Simulation summary

PET-OMAD-S (machine-learned potential) predicts that Al4P2BiSb in P-4m2 has an E$_{form}$ of -0.2 eV per atom.
AK13 gives ordered Mg$_{0.8}$Zn$_{0.2}$O in Immm a CBM effective mass of 0.45 mₑ.
MACE-MPA-0 (machine-learned potential) gives NbTa2Ge2Si4 in C222 (remark: without LO-TO splitting) a highest phonon wavenumber at q = 0 (without LO–TO splitting) of 363 cm-1.
PET-OMat-S (machine-learned potential) predicts that Ga$_{4}$Al$_{2}$N$_{4}$SbP in Cm (-1.5% biaxial strain in the (100) plane) (remark: without LO-TO splitting) has a highest phonon wavenumber at q = 0 (without LO–TO splitting) of 681 cm-1.
DFT-PBEsol predicts that Be$_{2}$Si$_{2}$P$_{3}$Sb in C2 has a CBM effective mass of 0.27 mₑ.
SCAN+rVV10 predicts that Ti2MoGa in P4/mmm has a volume per atom of 16 Å³/atom.
DFT-HSE06 predicts that the Ti-Ag compound TiAg in P-6m2 (1 + 1 superlattice) has a computed bandgap of 0.0 eV.
WC predicts that In3PTe2 in I4/mmm has a DOS within ~0.2 eV of E$_{F}$ of 0.271 states/eV per atom.
DFT-PBEsol predicts that the Pt-Ag compound Pt$_{7}$Ag in Fm-3m has an electron-phonon resistivity at 300 K of 9 μΩ·cm.
DFT-PBEsol gives CrMoSi$_{3}$C$_{5}$ in R3m an E$_{form}$ of 0.2 eV per atom.
TPSSh gives Cd6Te5Se in Cm (+2.25% biaxial strain in the (010) plane) a computed smallest valence-to-conduction band gap at the same k-point of 1.066 eV.
DFT-HSE06 predicts that cesium gold fluoride (CsAuF$_{5}$) in C2/m has a volume per atom of 20 Å³/atom.
rVV10 gives HfVS2Te2 in P-6m2 a magnetization M of 0.1 μ_B/atom.
PET-OMat-S (machine-learned potential) gives Si$_{2}$C$_{3}$ in I-4m2 (at 10 GPa) a volume per atom of 9 Å³/atom.
DFT (LDA) predicts that Cd2SeTe in R-3m has a DOS within ~0.2 eV of E$_{F}$ of 0.368 states/eV per atom.
DFT-r2SCAN predicts that In$_{5}$GaAsPSb$_{4}$ in Cm (+0.5% uniaxial strain along [100]) has a longest Sb–neighbour distance in the first coordination sphere of 2.860 angstrom and a mean transverse normal strain of -0.164 %.
MACE-MPA-0 (machine-learned potential) predicts that the Ni-Au-Ag compound Ni$_{2}$AuAg$_{3}$ in P4/mmm (remark: without LO-TO splitting) has a highest phonon wavenumber at q = 0 (without LO–TO splitting) of 190 cm-1.
TPSSh gives cesium lanthanum bismuth telluride (Cs$_{2}$LaBiTe$_{4}$) in P2/m a computed smallest valence-to-conduction band gap at the same k-point of 2.163 eV.
DFT-PBEsol gives BaMg2SbBi in P3m1 a direction-averaged hole mass m$_{h}$ (harmonic mean) of 0.181 mₑ, an arithmetic mean of the Voigt and Reuss shear moduli of 24.20 GPa, a VRH Young's modulus of 59.75 GPa, an elastic stiffness constant C$_{11}$ of 70.81 GPa and an elastic stiffness constant C$_{12}$ of 22.05 GPa.
DFT-PBEsol predicts that indium gallium aluminum selenide (In$_{2}$GaAlSe$_{4}$) in C2 (+4.5% biaxial strain in the (001) plane) (remark: without LO-TO splitting) has a highest phonon wavenumber at q = 0 (without LO–TO splitting) of 351 cm-1.
DFT-HSE06 gives lead tin sulfide (Pb$_{5}$SnS$_{6}$) in P-3m1 (on the lattice of Pb5SnSe6) a computed smallest valence-to-conduction band gap at the same k-point of 1.013 eV.
rSCAN predicts that In3AlS6 in Cm (+1.2% shear strain between [100] and [010]) (remark: doubtful: the cells may differ in a second way, such as a distortion that only some of them made, so their differences needn't come from the stated change) has a computed smallest valence-to-conduction band gap at the same k-point of 1.291 eV.
WC predicts that the Ta-Ni compound TaNi$_{5}$ in P-62m has a DOS within ~0.2 eV of E$_{F}$ of 0.785 states/eV per atom.
DFT-r2SCAN gives manganese chromium tin oxide (MnCr$_{2}$SnO$_{6}$) in R3 a max. atomic spin moment m$_{s}$ of 4.269 μ_B.